{"formula": "a-InGaZnO (In:Ga:Zn = 2:1:1)", "case": "O atom (bonded to 1 In, 1 Ga and 2 Zn; 2.97 Å from the defect) at an O vacancy holding one H (charge +1; as H on metal; the missing O was bonded to 1 Ga and 2 Zn; nearest metals Ga at 1.9 Å, Zn at 2.0 Å, Zn at 2.8 Å, Zn at 3.0 Å and Zn at 3.3 Å)", "xc": "HSE06 on r2SCAN geometries", "remark": "such values missed their lab check; a learned potential made the glass; the sign means little, as η is near 1", "nuclear quadrupole coupling constant C_Q of ¹⁷O [MHz]": 2.82}
{"formula": "amorphous indium zinc oxide with an atomic In:Zn ratio of 2:1", "case": "O atom (bonded to 3 In; 3.20 Å from the defect) at interstitial H (charge -1; as a hydroxyl; nearest metals Zn at 2.5 Å, Zn at 2.6 Å, In at 2.6 Å, In at 2.6 Å and In at 2.8 Å)", "xc": "DFT (r2SCAN)", "remark": "such values missed their lab check; a learned potential made the glass; it may ionize in a larger cell; metals trap two of the electrons, and in HSE06 such forms are almost never as stable as charge +1; includes a lasting rearrangement of the glass", "nuclear quadrupole coupling constant C_Q of ¹⁷O [MHz]": 4.49, "asymmetry parameter of the nuclear quadrupole interaction": 0.16}
{"formula": "InGaZnO4 with an amorphous structure", "case": "O atom (bonded to 3 In and 1 Zn; 2.61 Å from the defect) at an O vacancy holding one H (charge +1; as H on metal; the missing O was bonded to 2 In, 1 Ga and 1 Zn; nearest metals Ga at 2.0 Å, In at 2.3 Å, Zn at 2.3 Å, In at 2.4 Å and Zn at 3.3 Å)", "xc": "DFT (r2SCAN)", "remark": "such values missed their lab check; a learned potential made the glass; the sign means little, as η is near 1", "nuclear quadrupole coupling constant C_Q of ¹⁷O [MHz]": 1.72, "asymmetry parameter of the nuclear quadrupole interaction": 0.97}
{"formula": "a-InGaZnO (In:Ga:Zn = 1:2:1)", "case": "O atom (bonded to 1 In, 2 Ga and 1 Zn; to 1 In and 3 Zn without the defect; 2.81 Å from the defect) at interstitial H (charge -1; as a hydroxyl; nearest metals Ga at 2.5 Å, Ga at 2.6 Å, Ga at 2.6 Å, In at 2.7 Å and Ga at 3.4 Å)", "xc": "HSE06 on r2SCAN geometries", "remark": "such values missed their lab check; a learned potential made the glass; metals trap two of the electrons, and in HSE06 such forms are almost never as stable as charge +1; includes a lasting rearrangement of the glass", "nuclear quadrupole coupling constant C_Q of ¹⁷O [MHz]": -2.60}
{"formula": "amorphous gallium zinc oxide with an atomic Ga:Zn ratio of 2:1", "case": "O atom (bonded to 2 Ga and 1 Zn at 1.87 to 1.90 Å), defect-free, quenched sample 2", "xc": "HSE06 on r2SCAN geometries", "remark": "such values missed their lab check; a learned potential made the glass", "nuclear quadrupole coupling constant C_Q of ¹⁷O [MHz]": 5.06}
{"formula": "amorphous indium zinc oxide with an atomic In:Zn ratio of 1:3", "case": "O atom (bonded to 1 In and 3 Zn at 1.95 to 2.17 Å), defect-free, quenched sample 1", "xc": "DFT (r2SCAN)", "remark": "such values missed their lab check; a learned potential made the glass", "nuclear quadrupole coupling constant C_Q of ¹⁷O [MHz]": -1.33, "asymmetry parameter of the nuclear quadrupole interaction": 0.34}
{"formula": "a-InGaZnO (In:Ga:Zn = 1:3:2)", "case": "O atom (bonded to 1 In, 1 Ga and 1 Zn at 1.81 to 2.10 Å), defect-free, quenched sample 5", "xc": "HSE06 on r2SCAN geometries", "remark": "such values missed their lab check; a learned potential made the glass", "nuclear quadrupole coupling constant C_Q of ¹⁷O [MHz]": 4.61}
{"formula": "a-InGaZnO (In:Ga:Zn = 2:1:2)", "case": "O atom (bonded to 2 In, 1 Ga and 1 Zn; 3.19 Å from the defect) at an O vacancy holding two H (charge 0; as two H on metals; the missing O was bonded to 2 In and 2 Zn; nearest metals In at 2.2 Å, In at 2.2 Å, Zn at 2.6 Å, Zn at 3.1 Å and In at 3.7 Å)", "xc": "HSE06 on r2SCAN geometries", "remark": "such values missed their lab check; a learned potential made the glass", "nuclear quadrupole coupling constant C_Q of ¹⁷O [MHz]": -1.91}
{"formula": "a-InGaZnO (In:Ga:Zn = 1:1:2)", "case": "O atom (bonded to 1 In and 3 Zn; 3.07 Å from the defect) at an O vacancy holding one H (charge +1; as H on metal; the missing O was bonded to 1 In and 3 Zn; nearest metals Zn at 1.8 Å, In at 2.1 Å, Zn at 2.3 Å, Zn at 2.5 Å and Zn at 3.6 Å)", "xc": "HSE06 on r2SCAN geometries", "remark": "such values missed their lab check; a learned potential made the glass", "nuclear quadrupole coupling constant C_Q of ¹⁷O [MHz]": 1.82}
{"formula": "a-InGaZnO (In:Ga:Zn = 2:2:1)", "case": "O atom (bonded to 2 In, 1 Ga and 1 Zn at 1.91 to 2.54 Å), defect-free, quenched sample 3", "xc": "DFT (r2SCAN)", "remark": "such values missed their lab check; a learned potential made the glass", "nuclear quadrupole coupling constant C_Q of ¹⁷O [MHz]": 3.87, "asymmetry parameter of the nuclear quadrupole interaction": 0.25}
{"formula": "a-InGaZnO (In:Ga:Zn = 4:2:3)", "case": "O atom (bonded to 2 In and 2 Zn; 3.24 Å from the defect) at an O vacancy (charge +2; the missing O was bonded to 2 In and 2 Zn; nearest metals In at 2.2 Å, Zn at 2.3 Å, Zn at 2.4 Å, In at 2.5 Å and In at 3.4 Å)", "xc": "HSE06 on r2SCAN geometries", "remark": "such values missed their lab check; a learned potential made the glass; the sign means little, as η is near 1", "nuclear quadrupole coupling constant C_Q of ¹⁷O [MHz]": -1.67}
{"formula": "amorphous indium gallium oxide with an atomic In:Ga ratio of 3:1", "case": "O atom (bonded to 4 In; to 3 In without the defect; 3.60 Å from the defect) at interstitial H (charge +1; as a hydroxyl; nearest metals In at 2.7 Å, In at 2.8 Å, In at 2.8 Å, In at 3.0 Å and In at 3.0 Å)", "xc": "HSE06 on r2SCAN geometries", "remark": "such values missed their lab check; a learned potential made the glass; includes a lasting rearrangement of the glass", "nuclear quadrupole coupling constant C_Q of ¹⁷O [MHz]": 3.76}
{"formula": "Ga2O3 with an amorphous structure", "case": "O atom (bonded to 3 Ga; 2.70 Å from the defect) at an O vacancy holding two H (charge 0; as two H on metals; the missing O was bonded to 4 Ga; nearest metals Ga at 1.8 Å, Ga at 2.1 Å, Ga at 2.2 Å, Ga at 2.3 Å and Ga at 3.2 Å)", "xc": "DFT (r2SCAN)", "remark": "such values missed their lab check; a learned potential made the glass", "nuclear quadrupole coupling constant C_Q of ¹⁷O [MHz]": 5.99, "asymmetry parameter of the nuclear quadrupole interaction": 0.39}
{"formula": "a-InGaZnO (In:Ga:Zn = 2:1:3)", "case": "O atom (bonded to 2 In and 1 Zn at 1.89 to 2.12 Å), defect-free, quenched sample 1", "xc": "DFT (r2SCAN)", "remark": "such values missed their lab check; a learned potential made the glass", "nuclear quadrupole coupling constant C_Q of ¹⁷O [MHz]": 3.84, "asymmetry parameter of the nuclear quadrupole interaction": 0.82}
{"formula": "In2O3 with an amorphous structure", "case": "O atom (of a hydroxyl; neighbours In at 2.25 Å (which has 5 O), In at 2.30 Å (6 O), In at 2.35 Å (6 O); H at 0.996 Å; 1.0 Å from the defect) at interstitial H (charge +1; as a hydroxyl; nearest metals In at 2.6 Å, In at 2.6 Å, In at 2.9 Å, In at 3.0 Å and In at 3.2 Å)", "xc": "HSE06 on r2SCAN geometries", "remark": "such values missed their lab check; a learned potential made the glass", "nuclear quadrupole coupling constant C_Q of ¹⁷O [MHz]": -4.75, "asymmetry parameter of the nuclear quadrupole interaction": 0.68}
{"formula": "amorphous indium gallium oxide with an atomic In:Ga ratio of 1:1", "case": "O atom (bonded to 3 In; 2.71 Å from the defect) at an O vacancy holding two H (charge 0; as two H on metals; the missing O was bonded to 2 In and 1 Ga; nearest metals Ga at 1.9 Å, In at 2.1 Å, In at 2.2 Å, Ga at 3.6 Å and In at 3.7 Å)", "xc": "DFT (r2SCAN)", "remark": "such values missed their lab check; a learned potential made the glass", "nuclear quadrupole coupling constant C_Q of ¹⁷O [MHz]": 4.50, "asymmetry parameter of the nuclear quadrupole interaction": 0.41}